detailed balance with unit sticking on rev-vdW-DF2 gives CH₃CHCH₂ adspecies on the Al termination of Ni₂Al₃(10-11) (remark: this method missed its lab check on binding energies) a log10 of the thermal desorption rate constant k_des in s⁻¹ at 200 °C of 1.1, a log10 of the thermal desorption rate constant k_des in s⁻¹ at 300 °C of 4.0 and a log10 of the thermal desorption rate constant k_des in s⁻¹ at 400 °C of 5.9. detailed balance with unit sticking on optB88-vdW//rev-vdW-DF2 gives Al(MeC(NMe)2)(CH₃)₂ adsorbed on Al-terminated RuAl(100) (Me-amd: N,N'-dimethylacetamidinate) (remark: the same calculation in rev-vdW-DF2 missed its lab check on binding energies) a log10 of the thermal desorption rate constant k_des in s⁻¹ at 200 °C of 2.2. detailed balance with unit sticking on r2SCAN+rVV10//rev-vdW-DF2 gives Al(C₂H₅)₂Br/D0_23-ZrAl₃(110) (Al-terminated) (remark: the same calculation in rev-vdW-DF2 missed its lab check on binding energies; some starts fell apart, so it may be short-lived) a log10 of the thermal desorption rate constant k_des in s⁻¹ at 200 °C of -1.0, a log10 of the thermal desorption rate constant k_des in s⁻¹ at 300 °C of 2.2 and a log10 of the thermal desorption rate constant k_des in s⁻¹ at 400 °C of 4.5. detailed balance with unit sticking on optB88-vdW//rev-vdW-DF2 predicts that H2 adsorbed on Rh(100) (remark: the same calculation in rev-vdW-DF2 missed its lab check on binding energies; some starts fell apart, so it may be short-lived) has a log10 of the thermal desorption rate constant k_des in s⁻¹ at 200 °C of 11.1, a log10 of the thermal desorption rate constant k_des in s⁻¹ at 300 °C of 11.1 and a log10 of the thermal desorption rate constant k_des in s⁻¹ at 400 °C of 11.1. detailed balance with unit sticking on r2SCAN+rVV10//rev-vdW-DF2 gives CH₃CH(CH₃)CH₃ adspecies on the Al termination of NiAl(100) (remark: the same calculation in rev-vdW-DF2 missed its lab check on binding energies) a log10 of the thermal desorption rate constant k_des in s⁻¹ at 200 °C of 11.4, a log10 of the thermal desorption rate constant k_des in s⁻¹ at 300 °C of 11.9 and a log10 of the thermal desorption rate constant k_des in s⁻¹ at 400 °C of 12.3. detailed balance with unit sticking on rev-vdW-DF2 gives SiH2F2 adsorbed on Si-terminated HfSi(210) (axes b < c < a) (remark: this method missed its lab check on binding energies; some starts fell apart, so it may be short-lived) a log10 of the thermal desorption rate constant k_des in s⁻¹ at 200 °C of 3.1, a log10 of the thermal desorption rate constant k_des in s⁻¹ at 300 °C of 5.5 and a log10 of the thermal desorption rate constant k_des in s⁻¹ at 400 °C of 7.1. detailed balance with unit sticking on rev-vdW-DF2 predicts that Ir(EtCp)(chd) adsorbed on Ir(100) (chd: 1,3-cyclohexadiene) (remark: this method missed its lab check on binding energies; an adsorbed state has a lower form, perhaps behind a barrier) has a log10 of the thermal desorption rate constant k_des in s⁻¹ at 200 °C of 0.9, a log10 of the thermal desorption rate constant k_des in s⁻¹ at 300 °C of 3.8 and a log10 of the thermal desorption rate constant k_des in s⁻¹ at 400 °C of 5.8. detailed balance with unit sticking on optB88-vdW//rev-vdW-DF2 gives CH₃CH(CH₃)NCHCH₃ on the (001) face of Al/Cu-terminated η2-CuAl in the b < c < a setting (remark: the same calculation in rev-vdW-DF2 missed its lab check on binding energies) a log10 of the thermal desorption rate constant k_des in s⁻¹ at 200 °C of -1.0, a log10 of the thermal desorption rate constant k_des in s⁻¹ at 300 °C of 2.4 and a log10 of the thermal desorption rate constant k_des in s⁻¹ at 400 °C of 4.8. detailed balance with unit sticking on r2SCAN+rVV10//rev-vdW-DF2 predicts that Si2H6 adsorbed on Si/Ti-terminated Ti5Si3(0001) (remark: the same calculation in rev-vdW-DF2 missed its lab check on binding energies; run without spin, with rev-vdW-DF2's change with spin added; the program warned about an electronic state) has a log10 of the thermal desorption rate constant k_des in s⁻¹ at 200 °C of -11.4, a log10 of the thermal desorption rate constant k_des in s⁻¹ at 300 °C of -6.5 and a log10 of the thermal desorption rate constant k_des in s⁻¹ at 400 °C of -3.1. detailed balance with unit sticking on rev-vdW-DF2 predicts that Al(CH₃)ClI adsorbed on Al/Cu-terminated θ-CuAl₂(101) (remark: this method missed its lab check on binding energies) has a log10 of the thermal desorption rate constant k_des in s⁻¹ at 200 °C of 1.3, a log10 of the thermal desorption rate constant k_des in s⁻¹ at 300 °C of 4.0 and a log10 of the thermal desorption rate constant k_des in s⁻¹ at 400 °C of 5.9. detailed balance with unit sticking on optB88-vdW//rev-vdW-DF2 gives adsorbed SiH₃CH₃ on Co/Si-terminated CoSi₂(110) (remark: the same calculation in rev-vdW-DF2 missed its lab check on binding energies; some starts fell apart, so it may be short-lived) a log10 of the thermal desorption rate constant k_des in s⁻¹ at 200 °C of 11.1, a log10 of the thermal desorption rate constant k_des in s⁻¹ at 300 °C of 11.6 and a log10 of the thermal desorption rate constant k_des in s⁻¹ at 400 °C of 12.0.